RPBE//r²SCAN+rVV10 predicts that the reaction OH* + Hacac → acac* + H2O (Hacac = acetylacetone (enol)) on disordered RuO2 layer on Ru(0001), with 3.8 OH per nm² (a model of ruthenium's native oxide) (1.57 nm² periodic slab model) (remark: not checked against measurements; its electronic state is in doubt; one patch of a glass that a learned potential made) has a reaction energy before product desorption, relative to the separated reactants of 1.18 eV, a ΔEr for non-interacting reactants going to non-interacting products of 0.98 eV and an E_des of the gaseous product of -0.20 eV.